At the optB86b-vdW level, CdZrSi2O7 [C2] shows an optical absorption threshold at 10 per micron of 4.812 eV, a reflectivity at 589 nm of 10.29 %, a refractive index n (λ = 589 nm) of 1.944, an optical extinction coefficient at a wavelength of 589 nm of 0.000, a refractive index n (λ = 193 nm) of 1.907 and an optical extinction coefficient at a wavelength of 193 nm of 0.662.

At the hybrid DFT (HSE06) level, ordered CuBS1.5Se0.5 [No. 7] shows an optical absorption threshold at 10 per micron of 3.760 eV, a reflectivity at 589 nm of 23.34 %, a refractive index n (λ = 589 nm) of 2.869, an optical extinction coefficient at a wavelength of 589 nm of 0.000, a refractive index n (λ = 193 nm) of 2.088 and an optical extinction coefficient at a wavelength of 193 nm of 1.538.

According to SOGGA11, chalcopyrite CuBSe2 [No. 122] ((001)-plane biaxial strain: -1.5%) has an optical absorption threshold at 10 per micron of 2.394 eV, a reflectivity at 589 nm of 36.04 %, a refractive index n (λ = 589 nm) of 4.002, an optical extinction coefficient at a wavelength of 589 nm of 0.100, a refractive index n (λ = 193 nm) of 2.568 and an optical extinction coefficient at a wavelength of 193 nm of 2.183.

At the DFT (r2SCAN) level, As4GeS8 [F-43m] (at 4.5 GPa) shows an optical absorption threshold at 10 per micron of 1.869 eV, a reflectivity at 589 nm of 40.02 %, a refractive index n (λ = 589 nm) of 4.227, an optical extinction coefficient at a wavelength of 589 nm of 0.930, a refractive index n (λ = 193 nm) of 1.701 and an optical extinction coefficient at a wavelength of 193 nm of 2.186.

According to hybrid DFT (HSE06), ordered Sn0.75Ge0.25O2 [No. 71] ((001)-plane biaxial strain: -1.6%) has an optical absorption threshold at 10 per micron of 5.486 eV, a reflectivity at 589 nm of 9.143 %, a refractive index n (λ = 589 nm) of 1.867, an optical extinction coefficient at a wavelength of 589 nm of 0.000, a refractive index n (λ = 193 nm) of 2.071 and an optical extinction coefficient at a wavelength of 193 nm of 0.220.

At the hybrid DFT (HSE06) level, ordered Sr0.5Ca1.5ZnNAs [No. 6] shows an optical absorption threshold at 10 per micron of 2.955 eV, a reflectivity at 589 nm of 24.38 %, a refractive index n (λ = 589 nm) of 2.950, an optical extinction coefficient at a wavelength of 589 nm of 0.029, a refractive index n (λ = 193 nm) of 1.705 and an optical extinction coefficient at a wavelength of 193 nm of 1.667.

At the DFT (r2SCAN) level, MgCa2Si2S7 [No. 113] shows an optical absorption threshold at 10 per micron of 4.405 eV, a reflectivity at 589 nm of 15.06 %, a refractive index n (λ = 589 nm) of 2.269, an optical extinction coefficient at a wavelength of 589 nm of 0.000, a refractive index n (λ = 193 nm) of 2.454 and an optical extinction coefficient at a wavelength of 193 nm of 1.640.

At the DFT (r2SCAN) level, pyrochlore Sn2Bi2O7 (uniaxial [110] strain of +2%, laterally clamped) shows an optical absorption threshold at 10 per micron of 3.904 eV, a reflectivity at 589 nm of 17.54 %, a refractive index n (λ = 589 nm) of 2.441, an optical extinction coefficient at a wavelength of 589 nm of 0.000, a refractive index n (λ = 193 nm) of 1.921 and an optical extinction coefficient at a wavelength of 193 nm of 1.968.

At the hybrid DFT (HSE06) level, CuBiBaTe3 [No. 63] (same cell size and shape as BaYCuTe3) shows an optical absorption threshold at 10 per micron of 2.283 eV, a reflectivity at 589 nm of 39.01 %, a refractive index n (λ = 589 nm) of 4.323, an optical extinction coefficient at a wavelength of 589 nm of 0.126, a refractive index n (λ = 193 nm) of 1.437 and an optical extinction coefficient at a wavelength of 193 nm of 2.097.

At the SCAN level, Bi2Ba2O5 [No. 14] shows an optical absorption threshold at 10 per micron of 3.195 eV, a reflectivity at 589 nm of 17.84 %, a refractive index n (λ = 589 nm) of 2.463, an optical extinction coefficient at a wavelength of 589 nm of 0.000, a refractive index n (λ = 193 nm) of 1.881 and an optical extinction coefficient at a wavelength of 193 nm of 1.360.

At the hybrid DFT (HSE06) level, PbTiGeO5 [C2/c] (at 16 GPa) shows an optical absorption threshold at 10 per micron of 3.656 eV, a reflectivity at 589 nm of 16.08 %, a refractive index n (λ = 589 nm) of 2.339, an optical extinction coefficient at a wavelength of 589 nm of 0.000, a refractive index n (λ = 193 nm) of 2.245 and an optical extinction coefficient at a wavelength of 193 nm of 0.839.

According to DFT (r2SCAN), ordered Zn0.5Hg0.5S0.25Se0.5Te0.25 [No. 38] has an optical absorption threshold at 10 per micron of 2.060 eV, a reflectivity at 589 nm of 29.90 %, a refractive index n (λ = 589 nm) of 3.324, an optical extinction coefficient at a wavelength of 589 nm of 0.520, a refractive index n (λ = 193 nm) of 1.990 and an optical extinction coefficient at a wavelength of 193 nm of 1.749.

According to DFT (r2SCAN), ZnTiO3 [Pnma] (on the lattice of CdTiO3) has an optical absorption threshold at 10 per micron of 2.876 eV, a reflectivity at 589 nm of 21.87 %, a refractive index n (λ = 589 nm) of 2.757, an optical extinction coefficient at a wavelength of 589 nm of 0.000, a refractive index n (λ = 193 nm) of 1.853 and an optical extinction coefficient at a wavelength of 193 nm of 1.279.

At the hybrid DFT (HSE06) level, SnZrPb2O6 [No. 123] shows an optical absorption threshold at 10 per micron of 4.688 eV, a reflectivity at 589 nm of 15.60 %, a refractive index n (λ = 589 nm) of 2.306, an optical extinction coefficient at a wavelength of 589 nm of 0.000, a refractive index n (λ = 193 nm) of 2.475 and an optical extinction coefficient at a wavelength of 193 nm of 1.320.

At the hybrid DFT (HSE06) level, Cs2SnH5F [I4mm] (on the lattice of Rb2SnH5F) shows an optical absorption threshold at 10 per micron of 5.536 eV, a reflectivity at 589 nm of 8.157 %, a refractive index n (λ = 589 nm) of 1.800, an optical extinction coefficient at a wavelength of 589 nm of 0.000, a refractive index n (λ = 193 nm) of 2.196 and an optical extinction coefficient at a wavelength of 193 nm of 0.578.

At the hybrid DFT (HSE06) level, diamond cubic Si [No. 227] shows an optical absorption threshold at 10 per micron of 3.393 eV, a reflectivity at 589 nm of 31.21 %, a refractive index n (λ = 589 nm) of 3.532, an optical extinction coefficient at a wavelength of 589 nm of 0.000, a refractive index n (λ = 193 nm) of 1.407 and an optical extinction coefficient at a wavelength of 193 nm of 3.053. When it is measured, the refractive index is 3.5 (mid-infrared).

At the rev-vdW-DF2 level, Lu2S3 [R-3m] shows an optical absorption threshold at 10 per micron of 2.828 eV, a reflectivity at 589 nm of 24.25 %, a refractive index n (λ = 589 nm) of 2.941, an optical extinction coefficient at a wavelength of 589 nm of 0.000, a refractive index n (λ = 193 nm) of 2.136 and an optical extinction coefficient at a wavelength of 193 nm of 1.784.

At the TASK level, AgNaC2N2 [No. 166] shows an optical absorption threshold at 10 per micron of 3.797 eV, a reflectivity at 589 nm of 7.460 %, a refractive index n (λ = 589 nm) of 1.752, an optical extinction coefficient at a wavelength of 589 nm of 0.000, a refractive index n (λ = 193 nm) of 1.952 and an optical extinction coefficient at a wavelength of 193 nm of 0.582.

At the hybrid DFT (HSE06) level, Bi2Ca5O2 [No. 123] ((001)-plane biaxial strain: +1.2%) shows an optical absorption threshold at 10 per micron of 2.252 eV, a reflectivity at 589 nm of 27.43 %, a refractive index n (λ = 589 nm) of 3.158, an optical extinction coefficient at a wavelength of 589 nm of 0.342, a refractive index n (λ = 193 nm) of 0.963 and an optical extinction coefficient at a wavelength of 193 nm of 1.747.

At the B3PW91 level, Sb2STe2 [No. 10] (-1% axial strain in the [010] direction) shows an optical absorption threshold at 10 per micron of 1.414 eV, a reflectivity at 589 nm of 60.17 %, a refractive index n (λ = 589 nm) of 6.311, an optical extinction coefficient at a wavelength of 589 nm of 3.150, a refractive index n (λ = 193 nm) of 1.032 and an optical extinction coefficient at a wavelength of 193 nm of 1.834.

According to HSEsol, PSeCl [No. 11] (same cell size and shape as AsSeCl) has an optical absorption threshold at 10 per micron of 2.335 eV, a reflectivity at 589 nm of 34.05 %, a refractive index n (λ = 589 nm) of 3.782, an optical extinction coefficient at a wavelength of 589 nm of 0.269, a refractive index n (λ = 193 nm) of 1.091 and an optical extinction coefficient at a wavelength of 193 nm of 1.923.

According to PBE0, Hg3ZnS3Te [Pm] (remark: doubtful: the result may have an error that comes from the set-up or the analysis) has an optical absorption threshold at 10 per micron of 2.494 eV, a reflectivity at 589 nm of 22.41 %, a refractive index n (λ = 589 nm) of 2.745 and an optical extinction coefficient at a wavelength of 589 nm of 0.355.

According to DFT-PBEsol, AlGa2N2P [No. 44] ((010)-plane biaxial strain: +1%) has an optical absorption threshold at 10 per micron of 2.860 eV, a reflectivity at 589 nm of 26.15 %, a refractive index n (λ = 589 nm) of 3.081, an optical extinction coefficient at a wavelength of 589 nm of 0.186, a refractive index n (λ = 193 nm) of 2.427 and an optical extinction coefficient at a wavelength of 193 nm of 2.252.

At the DD-RSH-CAM level, layered hexagonal MoMgN2 (+4.5% shear, axes [11-20] and [0001]) shows an optical absorption threshold at 10 per micron of 2.893 eV, a reflectivity at 589 nm of 31.25 %, a refractive index n (λ = 589 nm) of 3.535, an optical extinction coefficient at a wavelength of 589 nm of 0.000, a refractive index n (λ = 193 nm) of 3.115 and an optical extinction coefficient at a wavelength of 193 nm of 1.895.